Crystal	Symmetry	Theory	Remark	Net magnetic moment [μB per atom]
tetragonal MgMo₂O₄ (magnesium molybdenum oxide)	#119	r2SCAN	-	0.00
V8O15	P-1	r2SCAN	-	0.43
tetragonal Ba₂TeF₂	#139	rev-vdW-DF2	-	0.00
orthorhombic LiGd₄CuO₈ (lithium gadolinium copper oxide)	#65	r2SCAN	-	0.00
tetragonal Cd₃BeS₄ (cadmium beryllium sulfide)	#121	HSE06	-	0.00
cubic intermetallic MgTc	#221	LDA	-	0.00
monoclinic Ir₄Si₅ (iridium silicide)	#11	r2SCAN	-	0.00
V7Pt	Im-3m	r2SCAN	-	0.00
tetragonal intermetallic Ti₃Bi₂	#129	r2SCAN	-	0.00
tetragonal intermetallic CoBe₄	#87	r2SCAN	-	0.00
monoclinic Ba₂FeO₄ (barium iron oxide)	#14	r2SCAN	-	0.00
orthorhombic PdSeS	#19	r2SCAN+rVV10	-	0.00
rhombohedral Zr₅N₂ (zirconium nitride)	#166	r2SCAN	-	0.16
PtZn3	I4/mmm	r2SCAN	-	0.00
cubic intermetallic Y₄PtAg₃	#229	r2SCAN	-	0.00
Ca6SeS5	C2/m	HSE06	-	0.00
orthorhombic Na₂PtS₂ (sodium platinum sulfide)	#36	HSE06+D3	-	0.00
Mg2V3O8	P63mc	r2SCAN+U	the magnetic order is undecided	0.23
tetragonal intermetallic TmTaOs₂	#123	r2SCAN	4f moments left out	0.00
rhombohedral GeSbTe₃	#160	vdW-DF-cx	-	0.00
ZnGa2GeN4	Pmn21	HSE06+D3	-	0.00
monoclinic Dy₂VO₅ (dysprosium vanadium oxide)	#14	r2SCAN+U	4f moments left out	0.00
half-Heusler ScPtSb	F-43m	HSE06	-	0.00
orthorhombic La₃GaSe₆ (lanthanum gallium selenide)	#36	r2SCAN	-	0.00